We ran r²SCAN+rVV10 on antipolar orthorhombic Pbca HfO₂ with cation fractions of 3.12% scandium and 3.12% niobium (0 GPa, Hf₃₀ScNbO₆₄ quasirandom supercell, single configuration) (remark: not checked against measurements) and found that its calculated bandgap (counting any defect levels) is 3.6 eV.